DFT results

Q: What does DFT (PBEsol) give for a neutral Fe vacancy in Fe2CrO5 [C2/c] (48-atom cell)?
A: The average outward relaxation of the first-neighbor shell around the defect is 0.133 Å and the maximum host-atom displacement is 0.225 Å.

Q: What does DFT (r2SCAN) give for neutral antisite Au on the Cr sublattice in AuInCr4S8 [F-43m] (28-atom cell)?
A: The average outward relaxation of the first-neighbor shell around the defect is 0.117 Å and the maximum host-atom displacement is 0.172 Å.

Q: What does DFT (r2SCAN) give for a neutral Sn vacancy (site 2 of 6) in Sn3Ge3Si [Imm2] (28-atom cell) (remark: doubtful: a label or description may not fit the structure that was computed)?
A: The average outward relaxation of the first-neighbor shell around the defect is -0.922 Å.

Task: estimate the r2SCAN+D3(BJ) result for a neutral I vacancy (next to 1 Mn and 2 Pb) in PbMn2I6 [C2/m] (36-atom cell).
Answer: average outward relaxation of the first-neighbor shell around the defect -0.139 Å and maximum host-atom displacement 0.451 Å

Q: What does DFT (r2SCAN) give for a neutral Ga vacancy in Ni5Cu2Ga [I4/mmm] (32-atom cell)?
A: The average outward relaxation of the first-neighbor shell around the defect is -0.055 Å and the maximum host-atom displacement is 0.063 Å.

Q: What does DFT (r2SCAN) give for neutral antisite Au on the S sublattice in CsAu3S2 [P-3m1] (36-atom cell)?
A: The average outward relaxation of the first-neighbor shell around the defect is -0.241 Å and the maximum host-atom displacement is 0.353 Å.

Q: What does DFT (r2SCAN) give for neutral antisite Ti on the W sublattice in Ti2WTa2C5 [R3m] (40-atom cell)?
A: The average outward relaxation of the first-neighbor shell around the defect is -0.009 Å and the maximum host-atom displacement is 0.099 Å.

Q: What does r2SCAN+rVV10 give for neutral antisite Br on the Cl sublattice in SnClBr [Pnma] (24-atom cell)?
A: The average outward relaxation of the first-neighbor shell around the defect is 0.085 Å and the maximum host-atom displacement is 0.092 Å.

Task: estimate the DFT (r2SCAN) result for a neutral S vacancy (site 4 of 4) in ScBiS2 [P1] (32-atom cell).
Answer: average outward relaxation of the first-neighbor shell around the defect 0.359 Å

Q: What does DFT (r2SCAN) give for neutral antisite Pt on the Hf sublattice in MgHfPtPd [F-43m] (32-atom cell)?
A: The average outward relaxation of the first-neighbor shell around the defect is 0.052 Å and the maximum host-atom displacement is 0.119 Å.

Task: estimate the r2SCAN+rVV10 result for a neutral Mo vacancy (site 1 of 3) in TaMo3Se4Te4 [Cm] (24-atom cell).
Answer: average outward relaxation of the first-neighbor shell around the defect 0.016 Å and maximum host-atom displacement 0.637 Å

Q: What does DFT (r2SCAN) give for neutral antisite Zn on the Ta sublattice (site 2 of 2) in Ta4Ir5Zn [P4/mmm] (40-atom cell)?
A: The average outward relaxation of the first-neighbor shell around the defect is -0.047 Å and the maximum host-atom displacement is 0.091 Å.